Calculated properties

- ordered Ga0.5Al1.5O3 in No. 146, Sn substitutional on Ga (SnGa), 1 in 4: PBE a 4.927 Å, cell parameter along the c axis 13.30 Å, mean distance between the dopant and its 6 nearest neighbours 2.205 Å, per-atom volume change ΔV/V0 2.732 %
- Li2 O6 Sb1 Ta1 in No. 148, (11-20) surface plane, 5.2 Å film: PBEsol average nearest-neighbor distance 1.910 Å, film thickness t from the outermost nuclear positions 4.742 Å, shortest interatomic distance d_min 1.794 Å